DFT results

Task: estimate the r2SCAN result for B1 Cl4 K1 O12 S4 (space group Cc).
Answer: CBM effective mass 2.80 m_e

Q: What does r²SCAN+rVV10 give for Ba1 Ge1 Na2 Te4 (space group I-42m)?
A: The CBM effective mass is 0.33 m_e.